{"formula": "tetragonal SrTiO3", "sg": "I4/mcm", "case": "Ta on Ti's site, charge +1, atom: Sr with 12 O at 2.65 to 2.89 Å, 3.4 Å from the defect", "xc": "HSE06 ΔSCF on r²SCAN geometries", "remark": "such values missed their lab check, which had only other elements", "Sr 3d core-level shift (CLS) referenced to the ideal bulk crystal [eV]": 0.06}